Simulation summary

Task: estimate the AMSET without the carriers' screening of phonons (r²SCAN's bands fitted to HSE06's, with spin-orbit coupling) result for Cu3VSe4 (P-43m).
Answer: n-type carrier mobility at 300 K computed with AMSET 30 cm²/(V s), AMSET-calculated power factor (PF) at 300 K, maximised over electron concentration 16.3 μW/(cm K²), n-type Seebeck coefficient S (10¹⁹ cm⁻³, 300 K, AMSET) -490 uV/K, electron conductivity σ_n at 300 K (10¹⁹ electrons/cm³, AMSET) 21 S/cm, peak n-type ZT at 300 K with an assumed lattice thermal conductivity 0.40 and electron mobility μ_e at 300 K along the second-highest-mobility axis (AMSET) 30 cm²/(V s)

Task: estimate the AMSET (r²SCAN's bands fitted to HSE06's, with spin-orbit coupling) result for bismuth(III) sulfide (#166) (temperature: 300, bands: hse06, carriers: electrons, doping: 19).
Answer: n-type carrier mobility at 300 K computed with AMSET 141 cm²/(V s), electron mobility μ_e at 300 K along the second-highest-mobility axis (AMSET) 197 cm²/(V s), ratio of POP to total scattering rate for electrons in the pristine crystal at T = 300 K 97 %, polar optical phonon scattering rate of electrons in the pure crystal at 300 K 49.6 per ps, electron conductivity σ_n at 300 K (10¹⁹ electrons/cm³, AMSET) 307 S/cm and n-type Seebeck coefficient S (10¹⁹ cm⁻³, 300 K, AMSET) -139 uV/K
Experimentally, Bi2S3 (orthorhombic, Pnma) has an electron mobility of 200 cm²/(V s).